DFT results

formula  space group  case  functional  remark  result  expt.
rock salt VC  Fm-3m  -  GGA-PBE  -  density of states at the Fermi level 0.568 states/eV per atom; mean Fermi velocity 4.658 10⁵ m/s  -
NiAs-type PtSn  P63/mmc  -  GGA-PBE  -  density of states at the Fermi level 0.385 states/eV per atom; mean Fermi velocity 9.456 10⁵ m/s  -
δ1-MoN  -  -  optB88-vdW  -  density of states at the Fermi level 0.558 states/eV per atom; mean Fermi velocity 6.198 10⁵ m/s  -
monoclinic Zr2Nb3C2N3  Cm  ε_[100] = +3%, uniaxial  r2SCAN meta-GGA  -  density of states at the Fermi level 0.343 states/eV per atom  -
1T-RhTe2  -  -  r²SCAN+rVV10  -  density of states at the Fermi level 0.593 states/eV per atom; mean Fermi velocity 5.818 10⁵ m/s  -
trigonal PbSiGe2  P3m1  (0001) in-plane biaxial strain of +1.5%  GGA-PBE  -  density of states at the Fermi level 0.255 states/eV per atom; energy relative to the unstrained cell 3.583 meV/atom; mean in-plane stress, positive in tension 1.430 GPa  -
bcc Fe  -  -  revTPSS  -  density of states at the Fermi level 0.936 states/eV per atom; mean Fermi velocity 4.243 10⁵ m/s; spin polarisation near the Fermi level 50.09 %; shear modulus (Hill average) 99.19 GPa; Young's modulus (Hill average) 259.7 GPa; elastic constant C11 328.1 GPa  shear modulus 82 GPa (α, 293 K), Young's modulus 211.4 GPa (293 K, soft), C11 230 GPa (α, single crystal, 298 K)
tetragonal YInN2 (yttrium indium nitride)  P4/mmm  (001) in-plane biaxial strain of +2%  GGA-PBEsol  -  density of states at the Fermi level 0.030 states/eV per atom; energy relative to the unstrained cell 10.06 meV/atom; mean in-plane stress, positive in tension 5.818 GPa  -
orthorhombic Ni-Ag-Cu-Ga compound Ni2Ag3Cu2Ga  Pmmm  (001) in-plane biaxial strain of -3%  GGA-PBE  -  density of states at the Fermi level 0.307 states/eV per atom; energy relative to the unstrained cell 9.256 meV/atom  -
cubic Ta-Zn compound TaZn2  Fd-3m  -  GGA-PBEsol  -  density of states at the Fermi level 0.346 states/eV per atom; shear modulus (Hill average) 118.8 GPa; Young's modulus (Hill average) 291.9 GPa; elastic constant C11 339.2 GPa; elastic constant C12 99.39 GPa; elastic constant C44 118.0 GPa  -
L10 NiFe  P4/mmm  at a pressure of 10 GPa  GGA-PBEsol  -  density of states at the Fermi level 0.586 states/eV per atom; mean Fermi velocity 4.779 10⁵ m/s; spin polarisation near the Fermi level -18.27 %; largest spin moment on one atom 2.435 μB  Fe0.5Ni0.5 (alloy, Fm-3m) at ambient pressure: ordered moment 2.54 μB (single crystal, for Fe, 300 K, disordered, neutron scattering)
cubic Ni-Nb-Mo compound NiNbMo2  Fm-3m  -  r2SCAN meta-GGA  -  density of states at the Fermi level 1.594 states/eV per atom; shear modulus (Hill average) 46.14 GPa; Young's modulus (Hill average) 129.4 GPa; elastic constant C11 246.0 GPa; elastic constant C12 208.2 GPa; elastic constant C44 82.55 GPa  -
tetragonal CSi3  P-4m2  -  r2SCAN meta-GGA  -  density of states at the Fermi level 0.064 states/eV per atom  -
rhombohedral Cu2SnGeO6  R3  at a pressure of 4 GPa  PBE+D3(BJ)  -  density of states at the Fermi level 0.549 states/eV per atom; spin polarisation near the Fermi level -100 %; largest spin moment on one atom 0.649 μB  -
ReO3-type MoO3  Pm-3m  -  GGA-PBE  -  density of states at the Fermi level 0.182 states/eV per atom; mean Fermi velocity 1.935 10⁵ m/s  -
Fe2CoNi  P4/mmm  -  GGA-PBEsol  -  density of states at the Fermi level 1.110 states/eV per atom; mean Fermi velocity 3.077 10⁵ m/s; largest spin moment on one atom 2.524 μB  -
CaZrSi2  Amm2  -1% biaxial strain in the (001) plane  GGA-PBEsol  -  density of states at the Fermi level 0.465 states/eV per atom; mean Fermi velocity 4.133 10⁵ m/s; energy relative to the unstrained cell 2.934 meV/atom; mean in-plane stress, positive in tension -2.487 GPa  -
monoclinic FeNbSe4 (iron niobium selenide)  Cm  (100) in-plane biaxial strain of +0.5%  r2SCAN meta-GGA  -  density of states at the Fermi level 0.240 states/eV per atom  -
VB  Fm-3m  -  GGA-PBEsol  -  density of states at the Fermi level 0.260 states/eV per atom; mean Fermi velocity 4.386 10⁵ m/s  -
CoSb6Te2  P-62m  -  r2SCAN meta-GGA  doubtful  density of states at the Fermi level 0.596 states/eV per atom  -
orthorhombic RuWO5 (ruthenium tungsten oxide)  Amm2  (100) in-plane biaxial strain of +0.75%  DFT-LDA  -  density of states at the Fermi level 0.237 states/eV per atom  -
rhombohedral La2NiZnSe6 (lanthanum nickel zinc selenide)  R-3  -  PBE+U  -  density of states at the Fermi level 0.523 states/eV per atom  -
MnP-type PdSi  Pnma  -  GGA-PBEsol  -  density of states at the Fermi level 0.230 states/eV per atom  -
trigonal NbMoS2Se2  P3m1  -  SCAN  -  density of states at the Fermi level 0.476 states/eV per atom  -
4H-Ag  -  -  r2SCAN meta-GGA  -  density of states at the Fermi level 0.263 states/eV per atom  -
tetragonal Cs2CrCl4 (cesium chromium chloride)  I4/mmm  -  GGA-PBE  -  density of states at the Fermi level 0.123 states/eV per atom; spin polarisation near the Fermi level 100 %; largest spin moment on one atom 3.641 μB  -
cubic Sn3Ge5 (tin germanide)  P-43m  -  GGA-PBEsol  -  density of states at the Fermi level 0.053 states/eV per atom  -
tetragonal Fe-Co-Pd compound Fe5Co2Pd3  P4/mmm  -  GGA-PBE  -  density of states at the Fermi level 0.814 states/eV per atom; spin polarisation near the Fermi level -61.68 %; largest spin moment on one atom 3.054 μB  -
hexagonal TiReS2Se2  P-6m2  at a pressure of 6 GPa  PBE+D3(BJ)  doubtful  density of states at the Fermi level 0.701 states/eV per atom  -
rhombohedral Zn-Ga compound Zn5Ga3  R-3m  -  GGA-PBEsol  doubtful  density of states at the Fermi level 0.224 states/eV per atom  -
orthorhombic CoTe2  Pnnm  -  rev-vdW-DF2  -  density of states at the Fermi level 0.998 states/eV per atom  -
tetragonal SnWS5 (tin tungsten sulfide)  I4mm  -  GGA-PBE  -  density of states at the Fermi level 0.454 states/eV per atom  -